Simulation summary

Task: estimate the DFT-r2SCAN result for YRhZn (space group Cmcm, no. 63).
Answer: C44 41.1 GPa, C55 58.9 GPa and C66 41.8 GPa

Q: What does r2SCAN+rVV10 give for La2MgSb4 (space group P-4m2, no. 115)?
A: The unsigned quadrupole coupling constant (QCC) of Mg is 3.11 MHz and the highest zero-field quadrupole resonance frequency of the Mg nuclei is 0.934 MHz.

Task: estimate the r2SCAN+U result for Ba2FeO4 (space group I4/mmm).
Answer: E_f -2.43 eV/atom

Q: What does r2SCAN+rVV10 give for KBN2H6 (space group P21, no. 4)?
A: The calculated smallest valence-to-conduction band separation at the same k-point is 4.99 eV.